[optB88-vdW//rev-vdW-DF2] loss of one H atom from adsorbed CH3CCH to the Al/Ru-terminated RuAl(110) surface, leaving CH3CC* and H* (remark: not checked against measurements): reaction energy (each species adsorbed separately) = 0.28 eV
[r2SCAN+rVV10//rev-vdW-DF2] MoF6(ads) on Si-terminated t-MoSi2(112) (F precoverage = 7.3 nm⁻²), cell cross-section 1.24 nm^2 (remark: the same calculation in rev-vdW-DF2 missed its lab check on clean surfaces; the surface itself rearranges; the layer rearranges into a higher form than its reference, and a lower one may exist; a ligand has nearly left the adsorbed molecule; may include a further rebuilding of the surface): change in adsorption energy from the clean surface (positive if weaker) = 1.78 eV
[DD-PBE0 + transition-state theory with r2SCAN prefactors] interstitial H in amorphous In-Ga-Zn oxide (In:Ga:Zn = 1:1:4), mean over samples (remark: a learned potential made the glass; the activation energy is too high, to judge by measurements): log10 of the defect's diffusivity in cm²/s (at 100 °C, Fermi level at the conduction band minimum, with trapping at charge -1) = -18.3, log10 of the defect's diffusivity in cm²/s (at 200 °C, Fermi level at the conduction band minimum, with trapping at charge -1) = -14.7
[HSE06-D3(BJ)//r2SCAN+rVV10] five-coordinate site of GaF3(01-12), reaction Ga* + 3 F* + 2 H2O(g) → Ga vacancy + GaF(OH)2(g) + 2 HF(g) at a top Ga atom (originally bonded to 5 F), 2.01 nm^2 surface supercell (remark: r2SCAN+rVV10 missed its lab check on which materials etch): overall reaction energy per atom removed = 4.58 eV
[HSE] monoclinic ZrO2 [P21/c], Pt on Zr's site, net spin 1 μB at charge +1 and 0 μB at charge 0 (remark: the host also self-traps holes; such barriers missed their lab check, and real ones can be far lower): classical capture barrier from the configuration-coordinate curves (hole capture at charge 0) = 0.00 eV, Marcus capture barrier (hole capture at charge 0) = 0.00 eV
[PBEsol ΔSCF on r2SCAN+rVV10 geometries] bare β-Si3N4(0001), C atom (bonded to 3 H and Si, and to Si of the surface) of intact adsorbed SiMe4, coverage 0.67 per nm² (remark: not checked against measurements; the surface is metastable, as it has a lower form; at best metastable, as a reacted form is lower): core-level C 1s binding-energy shift (relative to C bonded to 3 H and Si in gaseous SiMe4) = 0.60 eV
[HSE06+D3(BJ)] regular Al-O bond near the interface of amorphous Al2O3 on monolayer MoS2, 2.1 Å into the amorphous Al2O3 from interface 1, total charge 0, reaction: Al-O + H2 → Al-H + H-O (remark: one path at one site in one model; may include a change elsewhere in the stack; not checked against measurements): forward barrier = 1.62 eV
[transition-state theory with Eckart tunneling on r2SCAN-D4//ωB97X-D3(BJ)] the gas-phase abstraction Ga(C2H5)3 + Br → Ga(C2H4)(C2H5)2 + HBr (remark: the pair may be trapped as a complex): log10 of the rate constant in cm³ molecule⁻¹ s⁻¹ (100 °C, high-pressure limit) = -9.7, log10 of the rate constant in cm³ molecule⁻¹ s⁻¹ (200 °C, high-pressure limit) = -9.9, log10 of the rate constant in cm³ molecule⁻¹ s⁻¹ (300 °C, high-pressure limit) = -10.1, log10 of the rate constant in cm³ molecule⁻¹ s⁻¹ (400 °C, high-pressure limit) = -10.3
[optB88-vdW//rev-vdW-DF2] CCCH2O* + O* → CCCHO* + OH* on Ir(100) (remark: not checked against measurements): reaction energy (each species adsorbed separately) = -0.34 eV
[r2SCAN+rVV10] Zn 3-atom cluster on α-cristobalite SiO2(101) with 4.9 F per square nanometre, lowest-energy structure lying parallel to the surface (remark: the flat form isn't level): shortest Zn-Zn distance within the cluster = 2.72 Å, shortest distance to a surface F atom = 3.21 Å, net Bader charge on the cluster = 0.09 e, net Hirshfeld spin moment on the cluster = 0.0 μB, adhesion energy against the free cluster frozen in this shape (positive if bound) = 0.33 eV
[ωB97M-V//ωB97X-D3(BJ)] the gas-phase dissociative electron attachment e⁻ + NbF5(NCMe) → NbF4(NCMe)⁻ (rearranged) + F, NCMe: acetonitrile (remark: not checked against measurements): thermochemical threshold energy at 0 K = 3.12 eV
[r²SCAN] Ti5Si3 [P6_3/mcm, hexagonal], solute Nb atoms, Δμ_i ≤ 0 and vacancy E_f ≥ 0 as the only bounds on the rich limits, no limits from other compounds (remark: not checked against measurements): equilibrium activation energy of diffusion as an interstitial, from its most stable site (Ti-rich) = 3.63 eV, equilibrium activation energy of diffusion as an interstitial, from its most stable site (Si-rich) = 4.94 eV